orthorhombic Co2SbAs [Pmmn, No. 59] | r2SCAN | electronic density of states at the Fermi level N(EF) 0.50 per eV per atom
orthorhombic La3Rh2Cu2Si4 [Immm, No. 71] | r2SCAN | electronic density of states at the Fermi level N(EF) 0.62 per eV per atom
orthorhombic HfSn2 [Fddd, No. 70] | r2SCAN | electronic density of states at the Fermi level N(EF) 0.35 per eV per atom
orthorhombic Ni5Pt [Cmmm, No. 65] | r2SCAN | electronic density of states at the Fermi level N(EF) 1.22 per eV per atom
monoclinic La2RuZn2 [C2/m, No. 12] | r2SCAN | electronic density of states at the Fermi level N(EF) 0.64 per eV per atom
orthorhombic Ru5Zn2B4 [Pbam, No. 55] | r2SCAN | electronic density of states at the Fermi level N(EF) 0.37 per eV per atom
orthorhombic Mg3Ni2In7 [Cmmm, No. 65] | r2SCAN | electronic density of states at the Fermi level N(EF) 0.41 per eV per atom
tetragonal TiPd6Sb [P4/mmm, No. 123] | r2SCAN | electronic density of states at the Fermi level N(EF) 0.48 per eV per atom